We ran r2SCAN on AsGaIn6P2Sb4 [Cm, No. 8] and found that its enthalpy of formation is -0.26 eV per atom. When argyrodite ClLi6O5P is calculated with rSCAN, the enthalpy of formation is -2.41 eV per atom. When CaO6WZr [P312, No. 149] is calculated with BEEF-vdW, the enthalpy of formation is -2.89 eV per atom. When CuSeTeTi6 [P-6, No. 174] is calculated with r2SCAN+SOC, the enthalpy of formation is -0.52 eV per atom. We ran r2SCAN on BeCdPb2S4 [P3m1, No. 156] and found that its enthalpy of formation is -0.60 eV per atom. When NbSe6Te2W3 [P3m1, No. 156] is calculated with OFR2 (remark: doubtful: it includes the strain energy of another functional's geometry), the enthalpy of formation is -0.54 eV per atom. We ran rev-vdW-DF2 on ReS3Ta2Te3 [Cm, No. 8] and found that its enthalpy of formation is -0.59 eV per atom. When Cu8IrNi2Ru [I4/mmm, No. 139] is calculated with HSE06, the enthalpy of formation is 0.17 eV per atom. When AgAl6RhW4 [P-3m1, No. 164] is calculated with HSE06 (remark: doubtful: it includes the strain energy of another functional's geometry), the enthalpy of formation is -0.15 eV per atom. We ran r2SCAN on BaNb4O6 [P4/mmm] and found that its enthalpy of formation is -2.72 eV per atom. We ran r2SCAN on GaBr2I [P63/mmc] (remark: doubtful: it relaxed to a cell whose proportions differ from the given one's by over 8%) and found that its enthalpy of formation is -0.40 eV per atom. We ran rVV10 on Nb2Se8WZr [Pmm2, No. 25] and found that its enthalpy of formation is -0.76 eV per atom. When CrAu6In [P4/mmm] (spins ferromagnetic) is calculated with WC (remark: doubtful: it includes the strain energy of another functional's geometry), the enthalpy of formation is -0.01 eV per atom. We ran PBEsol on ordered CdMo0.5W0.5O4 [I-4, No. 82] and found that its enthalpy of formation is -1.83 eV per atom. We ran r2SCAN on SrRh2SiGe [I4mm] and found that its enthalpy of formation is -0.92 eV per atom. We ran MACE-MPA-0 (machine-learned potential) on Ta5W [P-3m1, No. 164] and found that its enthalpy of formation is -0.03 eV per atom. When CuPdTi4 [Cmmm, No. 65] is calculated with PET-OMat-S (machine-learned potential), the enthalpy of formation is -0.27 eV per atom. When CoGe3Mn3Mo [P6322, No. 182] is calculated with PBEsol, the enthalpy of formation is -0.05 eV per atom. We ran PET-OMat-S (machine-learned potential) on HfScZr6 [P-6m2, No. 187] and found that its enthalpy of formation is -0.02 eV per atom. When NiAs-type TeZr is calculated with RPA@r2SCAN, the enthalpy of formation is -0.99 eV per atom. When Co2CuIn [P4/mmm, No. 123] is calculated with PBEsol (remark: doubtful: it relaxed to a cell whose proportions differ from the given one's by over 8%), the enthalpy of formation is 0.20 eV per atom. We ran MACE-MPA-0+D3(BJ) (machine-learned potential) on ordered CuAl0.5Ga0.5O2 [R-3m, No. 166] and found that its enthalpy of formation is -1.85 eV per atom. When HfNScTi [P-3m1, No. 164] is calculated with HSE06, the enthalpy of formation is -0.94 eV per atom. We ran PBEsol on PdPtRu6 [Fm-3m, No. 225] and found that its enthalpy of formation is 0.14 eV per atom.